{"formula": "gaseous Ni(C2Me2)(CO)2", "case": "name: (2-butyne)dicarbonylnickel", "xc": "PBE0-D3(BJ)//ωB97X-D3(BJ)", "remark": "not checked against measurements; the double hybrid and the other functionals disagree", "vertical ionization energy [eV]": 7.74, "ionization energy (adiabatic) [eV]": 7.22}
{"formula": "gaseous CF3CO", "case": "name: trifluoroacetyl radical", "xc": "CCSD(T)//ωB97X-D3(BJ)", "remark": "not checked against measurements", "vertical ionization energy [eV]": 9.86, "vertical electron affinity [eV]": 0.93, "vertical detachment energy (VDE) of the anion [eV]": 2.03}